* hexagonal MoTeSe [P-6m2]: HSE theoretical band-gap energy 0.84 eV